According to r2SCAN, a (10-10)-oriented Ba2CuZn surface (P63/mmc, no. 194) (7.7 Å film) has a mean distance to the nearest neighbour of 2.916 Å, a distance between the film's outermost nuclei of 6.603 Å and a shortest distance between two atoms of 2.538 Å. At the PBEsol level, the (100) surface of SrS3 (P-421m) (13.3 Å film) shows an electron affinity of 4.03 eV. At the HSE06 level, Ca substituting for Y in Y2Rh3Ge (R-3m) (1 in 8) shows a substitution energy of 0.89 eV. According to PBEsol, a (100)-oriented WCrB2 surface (I41md, no. 109) (4.5 Å film) has a mean distance to the nearest neighbour of 1.973 Å, a distance between the film's outermost nuclei of 2.987 Å and a shortest distance between two atoms of 1.748 Å. According to MS-PBEl, a (100)-oriented Ag2Al surface (P4/nmm, no. 129) (8.6 Å film) has a density of states within about 0.2 eV of the Fermi level of 0.336 states/eV per atom. At the PBEsol+DMFT level, a (11-20)-oriented NiBiTe surface (P3m1, no. 156) (4.0 Å film) shows a largest lasting moment of a d shell in the paramagnet of 0.163 μB, a largest instantaneous moment of a d shell of 0.984 μB and a mass enhancement of the quasiparticles of 1.379. At the PET-MAD-S 1.6 (machine-learned potential) level, Y4GeBiTe2 (P2/m) shows an elastic Debye temperature of 247.9 K. At the LDA level, Ta on the Ga site in GaS (R-3m, no. 166) (1 in 14) (remark: doubtful: it includes the strain energy of another functional's geometry) shows a substitution energy of 2.52 eV. According to HSE06, Sc4AlAs3Se3 (Pmm2, no. 25) (remark: doubtful: it includes the strain energy of another functional's geometry) has an energy of mixing from Al5As3Se3 and Sc5As3Se3 in the Pmm2 structure of 0.358 meV/atom. At the HSE06 level, a (110)-oriented TaMo3 surface (Fm-3m, no. 225) (11.2 Å film) shows a calculated band gap of 0.00 eV. According to r2SCAN, a (10-10)-oriented Hf3Co2Au3 surface (P-62m, no. 189) (18.0 Å film) has a mean distance to the nearest neighbour of 2.633 Å, a distance between the film's outermost nuclei of 16.46 Å and a shortest distance between two atoms of 2.495 Å. At the vdW-DF-cx level, Ti3IrCo2 (P-3m1, no. 164) shows a magnetic moment of 0.32 μB per atom.